First-principles data

PBEsol on HSE06 geometries run on hexagonal GaN, missing N atom, charge 0, spin 1/2, about Cs symmetry, nucleus: Ga with 4 N at 1.94 to 1.96 Å, 6.05 Å from the atom with the most spin, mean of 2 alike finished: nuclear quadrupole coupling constant (NQCC) of gallium-69 = 2.92 MHz, Voronoi atomic spin population ρ = 0.006 electrons
r2SCAN on HSE06 geometries run on InGaZnO4 in P2/m, No. 10, complex formed by a missing Zn atom and a W substitutional on In, Ga and Zn ordered in rows, charge +2, spin 1/2, on the In site with 6 O at a mean 2.19 Å, about C1 symmetry, nucleus: Ga with 5 O at 1.87 to 2.18 Å, 1.87 Å from the atom with the most spin (remark: not fully relaxed) finished: nuclear quadrupole coupling constant (NQCC) of gallium-69 = -11.0 MHz, Voronoi atomic spin population ρ = -0.011 electrons
hybrid DFT (HSE06) run on monoclinic Ga2O3, complex formed by an interstitial H atom and a Fe substitutional on Ga, charge +1, spin 5/2, on the Ga site with 6 O at a mean 2.00 Å, about Cs symmetry, nucleus: Ga with 4 O at 1.83 to 1.85 Å, 3.31 Å from the atom with the most spin, mean of 2 alike finished: nuclear quadrupole coupling constant (NQCC) of gallium-69 = 14.9 MHz, quadrupolar asymmetry parameter ηQ = 0.46, Voronoi atomic spin population ρ = 0.006 electrons, site-projected net spin of s character (PAW sphere) = 0.002 electrons, p-orbital spin population in the atom's PAW sphere = 0.003 electrons, atomic d spin population ρd (PAW sphere) = 0.003 electrons